First-principles data

## CaNiGe2Si [I4mm]
r2SCAN results
electric field gradient (EFG) V_zz at calcium nuclei: 1.08 ×10²¹ V/m²
Ca quadrupolar asymmetry parameter η_Q: 0.00
Ca NQCC (absolute value): 1.06 MHz
maximum calcium nuclear quadrupole resonance (NQR) frequency: 0.228 MHz
electric field gradient (EFG) V_zz at nickel nuclei: -1.91 ×10²¹ V/m²
Ni quadrupolar asymmetry parameter η_Q: 0.00

## Ba₄LaRu₃O₁₂ [Cm]
r2SCAN results
electric field gradient (EFG) V_zz at lanthanum nuclei: -8.46 ×10²¹ V/m²
La quadrupolar asymmetry parameter η_Q: 0.29
La NQCC (absolute value): 42.2 MHz
maximum lanthanum nuclear quadrupole resonance (NQR) frequency: 8.96 MHz